First-principles data

According to hybrid DFT (HSE06), YSbO3 [R3m] has a calculated energy gap of 4.76 eV. At the DFT (LDA) level, Sc2TiGaC [P4/mmm] (remark: doubtful: it includes the strain energy of another functional's geometry) shows a formation energy per atom of -0.68 eV atom⁻¹. At the PBEsol+DMFT level, Ca2FeCo3Si2P2 [C2] (-2.4% biaxial strain in the (001) plane) shows a largest long-lived d-shell local moment in the paramagnetic state of 0.167 μ_B, a largest instantaneous d-shell magnetic moment of 1.655 μ_B and a quasiparticle mass enhancement of 1.279. At the HISS level, CrFeCoSi [F-43m] shows a mean density of states in a window of roughly ±0.2 eV centred on E_F of 0.410 states/eV per atom, a spin polarization around the Fermi energy of 26.95 % and a largest atomic spin magnetic moment of 3.274 μ_B. At the DFT (r2SCAN) level, Zn2NiCu [P4/mmm] shows a V/N of 12.0 Å3/atom. According to SG4, La3In2 [Immm] has a B_0 of 47 GPa. At the DFT (PBEsol) level, delafossite AgInO2 (+1.6% isotropic strain within the (11-20) plane) shows a strain energy E_s of 5.541 meV atom⁻¹ and a mean in-plane stress (negative in compression) of 3.960 GPa. At the hybrid DFT (HSE06) level, chalcopyrite MgSiAs2 [I-42d] (-1.5% biaxial strain in the (001) plane) (remark: without LO-TO splitting) shows a top zone-centre optical mode of 403 cm⁻¹.